DFT results

clean, 2×1-reconstructed (001) face of silicon, band of the Si-H stretch of SiH bonded to three Si (one mode per cell) at the reacting site after the step SiH3CH3(g) → SiH2CH3* + H* (at neighbouring atoms of two dimers in one row (bare Si and bare Ge)), 2.4 nm² cell / r2SCAN+rVV10 (remark: the product may have lower forms) / harmonic vibrational frequency 2144 cm^-1 / band position with Morse anharmonic correction 2063 cm^-1 / harmonic wavenumber after deuteration (H → D) 1542 cm^-1